Simulation summary

Within r²SCAN, Ag3CuIn2 [Pm] (+0.75% shear strain between [001] and [010]) is found to have an electronic density of states near the Fermi level (within about 0.2 eV) of 0.256 states/eV per atom, a strain energy per atom of 0.127 meV per atom and a shear stress of 0.277 GPa.